Simulation summary

| Crystal | Symmetry | Functional | Result | experiment |
|---|---|---|---|---|
| HfO$_{12}$Sr$_4$Zr$_3$ | P-1, #2 | r²SCAN | electronic permittivity 4.20; ionic permittivity 29.7; refractive index 2.05; birefringence 0.009; reflectance below the gap 0.119; electronic polarisability 34.1 Å³ per formula unit | - |
| Bi$_3$O$_{12}$SbW$_2$ | P1, #1 | r²SCAN | electronic permittivity 5.65; ionic permittivity 46.4; refractive index 2.38; birefringence 0.074; reflectance below the gap 0.166; electronic polarisability 36.3 Å³ per formula unit | - |
| indium sulfide | R-3c, #167 | r²SCAN | electronic permittivity 7.90; ionic permittivity 10.9; refractive index 2.81; birefringence 0.020; reflectance below the gap 0.226; electronic polarisability 18.6 Å³ per formula unit | In2S3 (β, I41/amd): electronic permittivity 6.5 (300 K, n-type); In2S3 (γ, P-3m1): refractive index 2.84 (300 K, Sb-doped) |
| PbS$_3$ | P2$_1$/m, #11 | HSE06 | electronic permittivity 10.5; refractive index 3.24; birefringence 0.842; reflectance below the gap 0.279; electronic polarisability 18.5 Å³ per formula unit | - |